| Compound | System | Method | Remark | log10 of the site-normalized net reaction rate in s⁻¹ at 150 °C, with competing channels neglected | log10 of the site-normalized net reaction rate in s⁻¹ at 250 °C, with competing channels neglected | log10 of the site-normalized net reaction rate in s⁻¹ at 350 °C, with competing channels neglected |
|---|---|---|---|---|---|---|
| a-HfO2 slab with 6.7 surface OH per nm² | reaction O-[C3H9Si]* + Y(MeCp)3 → O-Y(MeCp)2* + [C3H9Si]MeCp (Y(MeCp)3 = tris(methylcyclopentadienyl)yttrium) at a full inhibitor layer of (dimethylamino)trimethylsilane (bound by SiMe3(NMe2) + H* → SiC3H9* + C2H7N; 2.5 per nm²), less one molecule per cell,, 10 Pa gas pressure, 1.19 nm² cell | transition-state theory on optB88-vdW//r²SCAN+rVV10 | not checked against measurements; a higher saddle may lie on the way; a spectator ligand has slipped on or left its metal; one patch of a glass that a learned potential made; with estimated vibrations | -29.8 | -24.1 | -20.8 |